Computed values

Q: What does PBEsol on r2SCAN+rVV10 geometries give for a free-standing (001) film of 6 cation layers cut from polar orthorhombic (Pca21) ZrO2 (polar axis c, 1×2 cell, with 2 × (OH⁻ added on the positive face and H⁺ added on the negative face), doped with 2 Ga for Zr and 1 O vacancy per 53 Å² cell, dopants in the middle layers) (remark: not checked against measurements; the doped film is only metastable; includes a rearrangement of a face)?
A: The doping energy per Ga atom, β-Ga2O3 source and m-ZrO2 sink is 0.665 eV per Ga.